Calculated properties

The (0 0 1) surface plane of LiNaCO3 (P1) (Li termination above Li and O, from the bulk band edges) was studied in HSE06, where its E_vac − E_CBM equals -0.27 eV.

The (1 1 0) surface plane of Co2Sr5N4 (P4/ncc) (a half layer of Sr termination above CoN2, from the bulk band edges) was studied in HSE06, where its E_vac − E_CBM equals 2.46 eV.

Within r2SCAN, the (0 0 1) surface plane of Sn2Be2As3P (C2) (Sn termination above As, from the bulk band edges) is found to have an E_vac − E_CBM of 4.01 eV.

The (0 1 0) surface plane of Gd2ZnS2O14Te2 (P-1) (O termination above O and OTe, from the bulk band edges) was studied in HSE06, where its E_vac − E_CBM equals 2.60 eV.